MnAl5 [P-62m, no. 189], neutral O_i, 36-atom cell / PBEsol+DMFT / max. long-lived d moment (PM state) 1.136 Bohr magnetons / instantaneous d-shell moment (maximum over sites) 2.341 Bohr magnetons
Y2MnSe4 [I41/amd, no. 141], I_Se, 1 in 16 / PBEsol+DMFT / max. long-lived d moment (PM state) 4.835 Bohr magnetons / instantaneous d-shell moment (maximum over sites) 4.852 Bohr magnetons
PbMn2O6(11-20) surface [P-31m, no. 162], 7.4 Å film / PBEsol+DMFT (remark: not the ground state) / max. long-lived d moment (PM state) 2.840 Bohr magnetons / instantaneous d-shell moment (maximum over sites) 3.071 Bohr magnetons
Co3Al3Si [R-3m, no. 166], neutral Si_Co, 28-atom cell / PBEsol+DMFT / max. long-lived d moment (PM state) 0.221 Bohr magnetons / instantaneous d-shell moment (maximum over sites) 1.311 Bohr magnetons
VSnS2Se2 [Pm], P substituting for Se (site 1 of 4), 25% P / PBEsol+DMFT / max. long-lived d moment (PM state) 1.928 Bohr magnetons / instantaneous d-shell moment (maximum over sites) 2.411 Bohr magnetons
Fe2Co2Ge [R-3m], (0001) surface, 4.1 Å film / PBEsol+DMFT / max. long-lived d moment (PM state) 2.748 Bohr magnetons / instantaneous d-shell moment (maximum over sites) 2.871 Bohr magnetons
MnAgZn [P4/nmm, no. 129] / PBEsol+DMFT / max. long-lived d moment (PM state) 0.627 Bohr magnetons / instantaneous d-shell moment (maximum over sites) 2.107 Bohr magnetons
NbW2MoCo8 [P-4m2, no. 115], Bi_W, 1 in 4 / PBEsol+DMFT / max. long-lived d moment (PM state) 0.393 Bohr magnetons / instantaneous d-shell moment (maximum over sites) 1.804 Bohr magnetons
Ti4Ag2Al9Fe [Cm], far pair / PBEsol+DMFT / max. long-lived d moment (PM state) 2.015 Bohr magnetons / instantaneous d-shell moment (maximum over sites) 2.406 Bohr magnetons
KMnTe2(100) surface [I-4m2, no. 119], 4.3 Å film / PBEsol+DMFT / max. long-lived d moment (PM state) 3.958 Bohr magnetons / instantaneous d-shell moment (maximum over sites) 4.057 Bohr magnetons
AgCrTiS4 [P2, no. 3] / PBEsol+DMFT / max. long-lived d moment (PM state) 3.047 Bohr magnetons / instantaneous d-shell moment (maximum over sites) 3.283 Bohr magnetons
Fe4GaAl3 [Pmmm, no. 47] / PBEsol+DMFT / max. long-lived d moment (PM state) 0.745 Bohr magnetons / instantaneous d-shell moment (maximum over sites) 1.800 Bohr magnetons
HMnNiO3 [Cmc21, no. 36], Au_Mn, 1 in 4 / PBEsol+DMFT / max. long-lived d moment (PM state) 3.913 Bohr magnetons / instantaneous d-shell moment (maximum over sites) 3.992 Bohr magnetons
Co2ZrSi2 [I4/mmm, no. 139] / PBEsol+DMFT / max. long-lived d moment (PM state) 0.111 Bohr magnetons / instantaneous d-shell moment (maximum over sites) 1.355 Bohr magnetons
NbSb13Te21 [R3, no. 146] / PBEsol+DMFT / max. long-lived d moment (PM state) 1.868 Bohr magnetons / instantaneous d-shell moment (maximum over sites) 2.386 Bohr magnetons
Sr2PdNiAs4 [Pm, no. 6] / PBEsol+DMFT / max. long-lived d moment (PM state) 0.067 Bohr magnetons / instantaneous d-shell moment (maximum over sites) 0.992 Bohr magnetons / mass enhancement m*/m 1.127
Ca2Ni4InSb3 [P-4m2, no. 115] / PBEsol+DMFT / max. long-lived d moment (PM state) 0.090 Bohr magnetons / instantaneous d-shell moment (maximum over sites) 0.946 Bohr magnetons
RbFe2Te3 [C2221], Mn substituting for Fe, 1 in 8 / PBEsol+DMFT / max. long-lived d moment (PM state) 3.849 Bohr magnetons / instantaneous d-shell moment (maximum over sites) 3.962 Bohr magnetons
Ca6NiAs2 [P-62m, no. 189], neutral v_As, 27-atom cell / PBEsol+DMFT / max. long-lived d moment (PM state) 0.022 Bohr magnetons / instantaneous d-shell moment (maximum over sites) 0.885 Bohr magnetons
Ba2CuO2IBr [I4mm] / PBEsol+DMFT / max. long-lived d moment (PM state) 0.838 Bohr magnetons / instantaneous d-shell moment (maximum over sites) 0.934 Bohr magnetons
Mn2Ge [P63/mmc, no. 194], Ga_Ge, 1 in 12 / PBEsol+DMFT / max. long-lived d moment (PM state) 2.648 Bohr magnetons / instantaneous d-shell moment (maximum over sites) 3.028 Bohr magnetons
MoCoP [Pnma], neutral Mo vacancy, 24-atom cell / PBEsol+DMFT / max. long-lived d moment (PM state) 0.231 Bohr magnetons / instantaneous d-shell moment (maximum over sites) 1.768 Bohr magnetons
SrNbIr2Al [I-4m2, no. 119] / PBEsol+DMFT / max. long-lived d moment (PM state) 0.187 Bohr magnetons / instantaneous d-shell moment (maximum over sites) 1.729 Bohr magnetons
CsCl-type TiRu, Mn_Ti, 12.5% Mn / PBEsol+DMFT / max. long-lived d moment (PM state) 3.849 Bohr magnetons / instantaneous d-shell moment (maximum over sites) 3.983 Bohr magnetons